DFT results

compound, symmetry, system, functional, result, experimental value
rock-salt PrN, Fm-3m, -, r2SCAN, density 7.25 g/cm³, density = 7.467 g/cm³ (NaCl type)
copper(II) molybdate, P2_1/m, -, r2SCAN+rVV10, density 4.84 g/cm³; energy above competing phases 42 meV/atom; cohesive energy 5.24 eV/atom, -
TlMg6Zn7Te7Se7, R3, -, r2SCAN, volume 28 Å³ per atom, -
Zr2CTe2, P-3m1, -, r2SCAN, net magnetic moment 0.0 μB per atom, -
Ta2ReFeAl2, Cmcm, -, "r2SCAN, from the Fermi surface", mean plasma frequency 3.08 eV, -
CsGaTi2O6, Immm, -, G₀W₀@r2SCAN, calculated band gap by G0W0 5.29 eV, -
copper germanate, C2/m, -, r2SCAN+U+rVV10, formation energy -1.4 eV per atom, -
NbMn, Pm-3m, -, r2SCAN, shear modulus 106 GPa; Young's modulus 277 GPa, -
SrCuSbSeS2, Pmn2_1, -, r2SCAN+rVV10, volume 24 Å³ per atom, -
MgHgZn2Te4, I-4, hydrogen in an interstitial position (H_i), "the study of a defect (r2SCAN+rVV10, against HSE06's band edges)", "defect's formation energy in mid-gap, under the growth that favours it 1.80 eV", -
scandium trifluoride, Pnma, -, r2SCAN, shear modulus 56 GPa; Young's modulus 140 GPa, -
Ba2TiPoO6, Fm-3m, -, r2SCAN, density 7.05 g/cm³; energy above competing phases 19 meV/atom; cohesive energy 5.44 eV/atom, -